First-principles data

compound & space group & functional & result \\
\hline
CoRh₃Ga₂ & #123 & r2SCAN meta-GGA & formation energy -0.5 eV per atom \\
Zr2PdC & Cmcm & r2SCAN meta-GGA & volume 16 Å³ per atom \\